- Al-site S at the coincidence interface of RhAl(110) on O-terminated α-quartz SiO2(0001), one impurity atom per 1.25 nm², near-coincidence match of 10:6 surface cells, in-plane rotation 0°, misfit accommodated by straining SiO2 0.9% and -1.1%: RPBE (remark: the same calculation in r2SCAN missed its lab check; an idealized interface, with no sites tried inside the SiO2; the partner has distorted; a lower structure may exist; the conductor would break within itself first; the fracture surfaces are metastable; the bare oxygen-rich face may have a lower form) Rice-Wang embrittlement energy per solute atom, signed negative for embrittlers and positive for cohesion enhancers, solute ending up on the RhAl fracture surface -3.39 eV
- C segregant at the Ti-terminated Ir(111)/TiN(111) coincidence interface, one impurity atom per 1.02 nm², near-coincidence match of 16:13 surface cells, in-plane rotation 13.9°, misfit accommodated by straining TiN 0.8% and 0.8%: DFT-r2SCAN (remark: this method missed its lab check; an idealized interface, with no sites tried inside the TiN; the conductor would break within itself first) Rice-Wang ΔW_sep per solute, solute retained on the cleaved Ir surface (< 0 embrittling) -0.18 eV, change in work of separation per unit area (solute on the Ir fracture surface) -0.03 J/m²
- sulfur at the commensurate interface between Cu(111) and the Ta-terminated (0001) surface of trigonal Ta2N, one impurity atom per 0.72 nm², near-coincidence match of 13:9 surface cells, in-plane rotation 13.9°, misfit accommodated by straining Ta2N -1.2% and -1.2%: DFT-r2SCAN (remark: this method missed its lab check; an idealized interface, with no sites tried inside the Ta2N; the conductor would break within itself first) Rice-Wang embrittlement energy per solute atom, signed negative for embrittlers and positive for cohesion enhancers, solute ending up on the Ta2N fracture surface -3.55 eV, shift in the work of separation per unit interface area due to segregation, for cleavage leaving the solute on Ta2N -0.79 J/m²
- Rh-site Mn at the [1-10] symmetric tilt Σ3 (112) grain boundary in CsCl-type RhAl, solute concentration at the boundary of 1 atom/0.87 nm²: RPBE (remark: not checked against measurements) ΔW_sep per solute atom (Rice-Wang), solute at the most stable site of either fracture surface, negative for embrittlement -0.43 eV
- H at the Mo(110)/TaN(0001) coincidence interface with N-terminated WC-type TaN, one impurity atom per 1.05 nm², near-coincidence match of 15:14 surface cells, in-plane rotation 0.4°, misfit accommodated by straining TaN 1.4% and -0.7%: DFT-r2SCAN (remark: this method missed its lab check; an idealized interface, with no sites tried inside the TaN; the fracture surfaces are metastable) Rice-Wang ΔW_sep per solute, solute retained on the cleaved Mo surface (< 0 embrittling) -0.67 eV, change in work of separation per unit area (solute on the Mo fracture surface) -0.10 J/m²
- O at the coincidence interface of Ir(111) with cubic (3C) SiC(111) terminated by Si, one impurity atom per 0.77 nm², near-coincidence match of 4:3 surface cells, in-plane rotation 30°, misfit accommodated by straining SiC 1.9% and 1.9%: DFT-r2SCAN (remark: this method missed its lab check; an idealized interface, with no sites tried inside the SiC; the conductor would break within itself first) Rice-Wang ΔW_sep per solute, solute retained on the cleaved Ir surface (< 0 embrittling) -1.31 eV, change in work of separation per unit area (solute on the Ir fracture surface) -0.27 J/m²
- F solute atom at the [1-10]-axis Σ11 symmetric tilt CSL boundary on the (113) plane of fcc Ir, solute concentration at the boundary of 1 atom/0.86 nm²: RPBE (remark: only its sign in r2SCAN was checked against measurements) ΔW_sep per solute atom (Rice-Wang), solute at the most stable site of either fracture surface, negative for embrittlement -3.75 eV
- interstitial nitrogen at the commensurate interface between C54-phase TiSi2(001) and titanium-terminated TiN(111), 1 solute per 1.38 nm², 7:19 surface-cell coincidence, twist 4.2°, TiN strain -3.1% and -3.6%, axes set so that a < b < c: DFT-PBEsol (remark: the same calculation in r2SCAN missed its lab check; an idealized interface, with no sites tried inside the TiN; the host has moments that may be an artifact; the interface was relaxed in a higher electronic state; the conductor would break within itself first) Rice-Wang embrittlement energy per solute atom, signed negative for embrittlers and positive for cohesion enhancers, solute ending up on the TiN fracture surface -0.69 eV
- Cr-doped Σ7 (21-30)[0001] symmetric tilt grain boundary of hcp Ru, solute concentration at the boundary of 1 atom/0.61 nm²: DFT-r2SCAN (remark: only its sign was checked against measurements; the host has moments that may be an artifact) Rice-Wang change in work of separation per solute atom, solute left in its as-cleaved position (negative if embrittling) -0.14 eV, solute-induced change in work of separation, without solute migration to a more stable surface site -0.04 J/m²
- Cu_Al substitutional defect at the Σ9 (221)[1-10] symmetric tilt GB in RuAl (CsCl type), solute concentration at the boundary of 1 atom/0.80 nm²: DFT-PBEsol (remark: not checked against measurements) Rice-Wang change in work of separation per solute atom, solute left in its as-cleaved position (negative if embrittling) -0.06 eV
- substitutional Cl on Si sites at the (101) twin boundary of C54-TiSi2, boundary solute density of one atom per 0.80 nm², a, b and c assigned from shortest to longest axis: DFT-PBEsol (remark: not checked against measurements) ΔW_sep per solute atom (Rice-Wang), solute at the most stable site of either fracture surface, negative for embrittlement -3.26 eV
- S substituting for Ni at the coincidence interface of Pnma NiSi(010) with Ta-terminated WC-type TaN(0001), one impurity atom per 1.42 nm², near-coincidence match of 5:19 surface cells, in-plane rotation 7.4°, misfit accommodated by straining TaN 3.5% and -3%: RPBE (remark: the same calculation in r2SCAN missed its lab check; an idealized interface, with no sites tried inside the TaN; the conductor would break within itself first) Rice-Wang embrittlement energy per solute atom, signed negative for embrittlers and positive for cohesion enhancers, solute ending up on the NiSi fracture surface -2.16 eV
- interstitial B at the coincidence interface of NiAl(110) with Ta-terminated WC-type TaN(0001), one impurity atom per 1.51 nm², near-coincidence match of 13:20 surface cells, in-plane rotation 16.1°, misfit accommodated by straining TaN 1.5% and -0.6%: RPBE (remark: the same calculation in r2SCAN missed its lab check; an idealized interface, with no sites tried inside the TaN; the conductor would break within itself first) Rice-Wang embrittlement energy per solute atom, signed negative for embrittlers and positive for cohesion enhancers, solute ending up on the TaN fracture surface 0.25 eV
- W replacing Co at the Σ11 (113)[1-10] STGB in fluorite-structure CoSi2, solute concentration at the boundary of 1 atom/0.94 nm²: DFT-r2SCAN (remark: not checked against measurements; the fracture surfaces are metastable; the host has moments that may be an artifact) ΔW_sep per solute atom (Rice-Wang), solute at the most stable site of either fracture surface, negative for embrittlement -0.15 eV, work of separation with solute minus that without, per area (solute at the most stable site of either fracture surface) -0.03 J/m², segregation energy at the free surface for the solute in its preferred site on either fracture surface, zero at a substitutional site in bulk CoSi2 (negative = segregates) -2.03 eV
- N solute at the Σ3 (112)[1-10] STGB in fcc Cu, solute concentration at the boundary of 1 atom/0.63 nm²: DFT-PBEsol (remark: only its sign in r2SCAN was checked against measurements) ΔW_sep per solute atom (Rice-Wang), solute at the most stable site of either fracture surface, negative for embrittlement -0.86 eV
- Cl at the coincidence interface of Mo(110) with TiN(001), one solute atom per 0.84 nm², matched at 12:10 surface cells, rotated by 26.2°, TiN strained by -1.9% and -4.1%: DFT-PBEsol (remark: the same calculation in r2SCAN missed its lab check; an idealized interface, with no sites tried inside the TiN; the fracture surfaces are metastable) Rice-Wang embrittlement energy per solute atom, signed negative for embrittlers and positive for cohesion enhancers, solute ending up on the TiN fracture surface -2.59 eV
- Sn at the Σ7 (321)[-111] symmetric tilt grain boundary in bcc Mo, one solute atom per 0.93 nm²: DFT-r2SCAN (remark: only its sign was checked against measurements) Rice-Wang change in work of separation per solute atom, solute left in its as-cleaved position (negative if embrittling) -1.24 eV, solute-induced change in work of separation, without solute migration to a more stable surface site -0.21 J/m²
- Cu at the coincidence interface of Al(111) with Ti-terminated TiN(111), one solute atom per 0.90 nm², matched at 13:12 surface cells, rotated by 16.1°, TiN strained by -1.7% and -1.7%: DFT-PBEsol (remark: the same calculation in r2SCAN missed its lab check; an idealized interface, with no sites tried inside the TiN; the fracture surfaces are metastable; a lower, rearranged form isn't counted; the conductor would break within itself first) Rice-Wang embrittlement energy per solute atom, signed negative for embrittlers and positive for cohesion enhancers, solute ending up on the TiN fracture surface 0.49 eV
- interstitial N at the (211) twin boundary in θ-CuAl2, solute concentration at the boundary of 1 atom/0.74 nm²: DFT-PBEsol (remark: not checked against measurements) ΔW_sep per solute atom (Rice-Wang), solute at the most stable site of either fracture surface, negative for embrittlement 0.28 eV
- P substituting for Ni at the (110) twin boundary in MnP-type NiSi, one solute atom per 0.68 nm²: RPBE (remark: not checked against measurements; the fracture surfaces are metastable) ΔW_sep per solute atom (Rice-Wang), solute at the most stable site of either fracture surface, negative for embrittlement -2.65 eV
- H segregated to the coincidence interface between Ru(0001) and Ta-terminated TaN(0001) in the WC structure, one impurity atom per 1.01 nm², near-coincidence match of 16:13 surface cells, in-plane rotation 13.9°, misfit accommodated by straining TaN 2.2% and 2.2%: DFT-r2SCAN (remark: this method missed its lab check; an idealized interface, with no sites tried inside the TaN; the host has moments that may be an artifact; the conductor would break within itself first) Rice-Wang embrittlement energy per solute atom, signed negative for embrittlers and positive for cohesion enhancers, solute ending up on the TaN fracture surface -1.24 eV, shift in the work of separation per unit interface area due to segregation, for cleavage leaving the solute on TaN -0.20 J/m²
- interfacial P in the Ru(0001)/Ti-TiN(111) coincidence interface (Ti-terminated TiN), one impurity atom per 1.01 nm², near-coincidence match of 16:13 surface cells, in-plane rotation 13.9°, misfit accommodated by straining TiN 0.3% and 0.3%: DFT-PBEsol (remark: the same calculation in r2SCAN missed its lab check; an idealized interface, with no sites tried inside the TiN; the conductor would break within itself first) Rice-Wang embrittlement energy per solute atom, signed negative for embrittlers and positive for cohesion enhancers, solute ending up on the TiN fracture surface -0.96 eV
- Cl_Ni substitutional defect at the Σ9 (221)[1-10] symmetric tilt GB in NiAl (CsCl type), solute concentration at the boundary of 1 atom/0.74 nm²: DFT-r2SCAN (remark: not checked against measurements; the fracture surfaces are metastable; a lower, rearranged form isn't counted; the cut leaves faces that lie above the crystal's plain ones) Rice-Wang change in work of separation per solute atom, solute left in its as-cleaved position (negative if embrittling) -4.71 eV, solute-induced change in work of separation, without solute migration to a more stable surface site -1.02 J/m², E(solute at its as-cleaved free-surface site) − E(solute substituted in bulk NiAl) -5.97 eV
- Ti substituting for Si at the (112)[1-10] symmetric tilt grain boundary in C11b MoSi2, one solute atom per 0.82 nm²: DFT-r2SCAN (remark: not checked against measurements) Rice-Wang change in work of separation per solute atom, solute left in its as-cleaved position (negative if embrittling) 0.69 eV, solute-induced change in work of separation, without solute migration to a more stable surface site 0.14 J/m², E(solute at its as-cleaved free-surface site) − E(solute substituted in bulk MoSi2) -0.59 eV
- O at the Cu/α-Al2O3 coincidence phase boundary, (111) plane of Cu against the Al-terminated (0001) plane of α-Al2O3, one impurity atom per 0.72 nm², near-coincidence match of 13:4 surface cells, in-plane rotation 13.9°, misfit accommodated by straining Al2O3 -4.2% and -4.2%: DFT-r2SCAN (remark: this method missed its lab check; an idealized interface, with no sites tried inside the Al2O3; the cell's two interfaces act on each other across the thin layer; the fracture surfaces are metastable) Rice-Wang embrittlement energy per solute atom, signed negative for embrittlers and positive for cohesion enhancers, solute ending up on the Al2O3 fracture surface 3.47 eV, shift in the work of separation per unit interface area due to segregation, for cleavage leaving the solute on Al2O3 0.77 J/m²
- interstitial N atom at the TiN(111)/Al3Sc(111) coincidence interface with Ti termination on the TiN side, one impurity atom per 0.87 nm², near-coincidence match of 1:4 surface cells, in-plane rotation 0°, misfit accommodated by straining TiN -3.4% and -3.4%: RPBE (remark: the same calculation in r2SCAN missed its lab check; an idealized interface, with no sites tried inside the TiN; the conductor would break within itself first) Rice-Wang embrittlement energy per solute atom, signed negative for embrittlers and positive for cohesion enhancers, solute ending up on the TiN fracture surface -1.07 eV
- As substituted for Si at the Σ3 (111)[1-10] STGB in cubic fluorite-type NiSi2, solute concentration at the boundary of 1 atom/0.88 nm²: DFT-PBEsol (remark: not checked against measurements) ΔW_sep per solute atom (Rice-Wang), solute at the most stable site of either fracture surface, negative for embrittlement -0.07 eV
- Al substituting for Co at the coincidence interface of Si-terminated CoSi2(111) with N-terminated WC-type TaN(0001), one solute atom per 0.86 nm², matched at 7:12 surface cells, rotated by 10.9°, TaN strained by -2.2% and -2.2%: RPBE (remark: the same calculation in r2SCAN missed its lab check; an idealized interface, with no sites tried inside the TaN; a lower structure may exist; the clean interface may be only metastable; the conductor would break within itself first; the fracture surfaces are metastable) Rice-Wang embrittlement energy per solute atom, signed negative for embrittlers and positive for cohesion enhancers, solute ending up on the CoSi2 fracture surface 0.56 eV
- Cl substituting for Al at the coincidence interface of RuAl(110) with Ti(0001), one solute atom per 1.26 nm², matched at 10:18 surface cells, rotated by 5.3°, Ti strained by -2.2% and -4.2%: DFT-r2SCAN (remark: this method missed its lab check; an idealized interface, with no sites tried inside the Ti; the conductor would break within itself first) Rice-Wang ΔW_sep per solute, solute retained on the cleaved Ti surface (< 0 embrittling) -3.68 eV, change in work of separation per unit area (solute on the Ti fracture surface) -0.47 J/m²
- interstitial C at the Si-terminated CoSi2(111)/Ti(0001) coincidence interface, one solute per 0.86 nm² of interface, lattice-matched at 7:12 surface cells with a 10.9° twist, mismatch strain of -2.2% and -2.2% taken up by Ti: DFT-PBEsol (remark: the same calculation in r2SCAN missed its lab check; an idealized interface, with no sites tried inside the Ti; the partner has distorted; the fracture surfaces are metastable; the interface was relaxed in a higher electronic state; the conductor would break within itself first) Rice-Wang ΔW_sep per solute, solute retained on the cleaved Ti surface (< 0 embrittling) 0.38 eV
- manganese segregated at the Cu(111)∥Al-terminated wz-AlN(0001) coincidence interface, one impurity atom per 0.72 nm², near-coincidence match of 13:9 surface cells, in-plane rotation 13.9°, misfit accommodated by straining AlN -2.2% and -2.2%: DFT-r2SCAN (remark: this method missed its lab check; an idealized interface, with no sites tried inside the AlN; the host has moments that may be an artifact; the conductor would break within itself first) Rice-Wang ΔW_sep per solute, solute retained on the cleaved Cu surface (< 0 embrittling) -0.03 eV, change in work of separation per unit area (solute on the Cu fracture surface) -0.01 J/m²
- O segregant at the Ti-terminated Rh(111)/TiN(111) coincidence interface, one impurity atom per 1.00 nm², near-coincidence match of 16:13 surface cells, in-plane rotation 13.9°, misfit accommodated by straining TiN -0.4% and -0.4%: RPBE (remark: the same calculation in r2SCAN missed its lab check; an idealized interface, with no sites tried inside the TiN; the conductor would break within itself first) Rice-Wang ΔW_sep per solute, solute retained on the cleaved Rh surface (< 0 embrittling) -0.64 eV